Computed values

Mg<sub>3</sub>Zn<sub>3</sub>S<sub>4</sub>Se<sub>2</sub> (P3m1, No. 156), +2% strain along the [1-100] axis, no transverse cell relaxation
functional: r2SCAN50
calculated E<sub>g</sub>: 5.58 eV

La<sub>2</sub>Co<sub>4</sub>SiGeN<sub>2</sub> (Amm2, No. 38), ferromagnetic configuration
functional: HSE
magnetization M: 0.62 μB per atom